Q: What does PBE give for the Al-Co-Ni compound AlCoNi (space group P3m1)?
A: The formation energy is -0.24 eV/atom.

Q: What does PET-OMat-S (machine-learned potential) give for InGaNAs (space group R3m)?
A: The elastic constant C44 is 29.89 GPa.

Task: estimate the HSE06@PBE result for Y2GeSiO7 (space group C2/m) (C2/m ordered phase, 0% dissimilar pairs).
Answer: theoretical band gap 6.12 eV

Q: What does MACE-MPA-0 (machine-learned potential) give for YGaAl2O6 (yttrium gallium aluminum oxide) (space group R32) (R3 ordered phase, 25% dissimilar pairs)?
A: The formation energy is -2.85 eV/atom.